Calculated properties

According to PBE0-D3(BJ)//ωB97X-D3(BJ), the gas-phase oxidative addition of NH₃ to RhCl₃ to form RhH(NH₂)Cl₃ (remark: the same calculation in ωB97M-V missed its lab check on transition metals' reaction enthalpies; a ground state's spin is unsure; a species has a lower, rearranged form) has a molar reaction enthalpy ΔrH at T = 298 K of 17.6 kJ mol⁻¹.

At the DD-RSH-CAM level, Si-site Au in orthorhombic disilicon dinitride oxide in Cmc2₁ (remark: spin-orbit coupling matters here, and is left out; less sure for a partly filled d or f shell; the host's gap may be too wide) shows an ε(2−/3−) − Ev of 5.55 eV and an Ec − ε(2−/3−) of 2.55 eV.

At the B2GP-PLYP-D3(BJ)//ωB97X-D3(BJ) level, the gas-phase dissociation SnMe3(SiMe3) → SnMe3 + SiMe3 (remark: not checked against measurements) shows a BDE at 0 K of 2.98 eV.

At the optB88-vdW on rev-vdW-DF2 geometries level, an ordered monolayer of the phosphonic acid C12H11O3P (R-PO(OH)2 → RPO3H* + H*, R = biphenyl-4-yl, H* on a surface anion) on bare α-Al2O3(0001) (2.56 molecules per nm², 1 per cell) (remark: this kind of calculation missed its lab check; such changes were mostly too negative; protons moved, so the layer isn't quite the equation's product; includes a rearrangement of the surface) shows a Φ_coated − Φ_uncoated (step in E_vac at zero band bending) of -0.65 eV.

According to r²SCAN+rVV10, a single copper adatom on the silicon (100)-(2×1) surface with one hydrogen atom bonded to every dimer atom (remark: this method missed its lab check on barriers; a lower route may have been missed; the adatom is metastable, as it's lower once it enters or rearranges the surface; it may sink or react before it hops; it has partly or wholly broken a bond of the surface; may depend on the cell and k-mesh) has an Ea for hopping along the second-fastest diffusion direction of 0.335 eV.

According to DFT (r2SCAN), an interstitial C atom in β-silicon nitride in P6₃/m (total spin moment of 1 μB in the -3 charge state and 0 μB in the -4 charge state, with a metastable structure in the -3 charge state) (remark: one charge is never the lowest (negative U); the same atoms are lower as another defect; an unsure charge correction; from an extrapolated curve; such barriers missed their lab check, and real ones can be far lower) has a ΔEb for hole capture, q = -4 (classical, from potential energy curves along the configuration coordinate) of 1.87 eV.

According to harmonic transition-state theory on r²SCAN+rVV10//rev-vdW-DF2, the elementary step Si₂Cl₆* → SiCl₂SiCl₃* + Cl* on NiSi(111) (Ni/Si termination, Si precoverage 2.6 nm⁻²) (surface cell area 1.16 nm²) (remark: the same calculation in rev-vdW-DF2 missed its lab check on clean surfaces' barriers) has a lg(k_fwd/s⁻¹) at 200 °C of 6.7, a lg(k_fwd/s⁻¹) at 300 °C of 7.7, a lg(k_fwd/s⁻¹) at 400 °C of 8.3, a log10 of the site-normalized backward rate constant in s⁻¹ at unit coverages, 300 °C of -1.6 and a common logarithm of the reaction probability per molecule striking the surface from the gas at 300 °C of -4.9.

According to r²SCAN+rVV10, cation–anion codoped Pca2₁ HfO₂ (Sc on 6.25% of cation sites, F on 3.12% of anion sites) (zero external stress, random alloy modelled by one Hf₃₀Sc₂O₆₂F₂ SQS) has a Sc effective coordination number of 6.9, an average bond length of Sc of 2.147 angstrom, a Hf effective coordination number of 6.8, an average bond length of Hf of 2.130 angstrom, an O effective coordination number of 3.4 and an average bond length of O of 2.128 angstrom.